First-principles data

We ran r²SCAN on In3Al5O12 (space group Ia-3d) and found that its calculated electronic band gap is 3.26 eV.